First-principles data

bcc gold, Be_Au, 1 in 32 / HSE06 / near-Fermi-level density of states (DOS, window half-width ≈ 0.4 eV): 0.243 states/eV per atom
V5PtC2 in Immm / PBEsol / Debye temperature Θ_D from the average sound velocity: 479.8 K